When α-Al2O3 (space group R-3c) (temperature: 900) is calculated with r2SCAN, the r2SCAN-BTE phonon thermal conductivity at 900 K, maximised over all directions is 10.80 W/(m·K), the r2SCAN-BTE orientationally averaged lattice thermal conductivity at 900 K in the isotopically pure limit is 10.41 W/(m·K), the relative weight of four-phonon processes in the scattering of heat-conducting phonons at 900 K (r2SCAN Boltzmann transport) is 10.5 %, the phonon mean free path at 50% cumulative lattice thermal conductivity at 900 K (BTE, r2SCAN) is 9.1 nm, the phononic thermal conductivity κ_ph parallel to the crystallographic a axis at 900 K from the BTE at the r2SCAN level is 10.21 W/(m·K) and the lattice contribution to the thermal conductivity along b at 900 K (Boltzmann transport, r2SCAN meta-GGA) is 10.21 W/(m·K).
When zinc-blende GaAs (space group F-43m) (temperature: 900) is calculated with r2SCAN, the r2SCAN-BTE phonon thermal conductivity at 900 K, maximised over all directions is 11.80 W/(m·K), the r2SCAN-BTE orientationally averaged lattice thermal conductivity at 900 K in the isotopically pure limit is 11.86 W/(m·K), the relative weight of four-phonon processes in the scattering of heat-conducting phonons at 900 K (r2SCAN Boltzmann transport) is 24.3 %, the phonon mean free path at 50% cumulative lattice thermal conductivity at 900 K (BTE, r2SCAN) is 51.5 nm, the phononic thermal conductivity κ_ph parallel to the crystallographic a axis at 900 K from the BTE at the r2SCAN level is 11.80 W/(m·K) and the lattice contribution to the thermal conductivity along b at 900 K (Boltzmann transport, r2SCAN meta-GGA) is 11.80 W/(m·K).